the aqueous cleavage of the Ge-O bond of GeH(GeH3)2-OH (a cluster model of germanium) by HCl, 3 further explicit waters, etchant at 1 mol/L, its parts already together, associative path by ωB97M-V/C-PCM//B3LYP-D4 (remark: this method missed its lab check; no saddle was found, so a constrained structure stands in for it) -> relative free energy of TS2 at 25 °C (Ge-O cleavage, separated reactants taken as zero) -4.7 kJ mol⁻¹
neutral hydrolysis of the Si–C bond of the SiC or SiCO model cluster Si(CH2SiH3)2F-CH2SiH3 in water, associative reaction in pure water with 3 more waters included explicitly by PBE0-D3(BJ)/SMD//B3LYP-D4 (remark: this method missed its lab check; in ωB97M-V/SMD it lies below a neighboring minimum, so is no barrier from that side) -> free energy of the hydrogen-transfer transition state TS2 with respect to the isolated reactants at 25 °C 108.6 kJ mol⁻¹
the aqueous cleavage of the Si-C bond of Si(CH2SiH3)2(OH)-CH2SiH3 (a cluster model of SiC or SiCO) by HF, 3 further explicit waters, etchant at 1 mol/L, dissociative path by ωB97M-V/SMD//B3LYP-D4 (remark: this method missed its lab check; no saddle was found, so a constrained structure stands in for it; in ωB97M-V/SMD it lies below a neighboring minimum, so is no barrier from that side) -> Gibbs energy of the Si–C cleavage/H-transfer transition state (TS2) at 25 °C measured from the reactants at infinite separation 131.8 kJ mol⁻¹
H3PO4-aided reaction of Si(OH)3-N(SiH3)2 (SiN cluster model) with liquid water to break the Si-N bond, 3 additional explicit water molecules, 1 M etchant, associative mechanism by LC-ωPBE-D3(BJ)/SMD//B3LYP-D4 (remark: this method missed its lab check; in ωB97M-V/SMD it lies below a neighboring minimum, so is no barrier from that side) -> free energy of the hydrogen-transfer transition state TS2 with respect to the isolated reactants at 25 °C 45.4 kJ mol⁻¹, free energy at 25 °C of the third activated complex (cleavage of the Si-N bond) with the separated reactants taken as zero 46.7 kJ mol⁻¹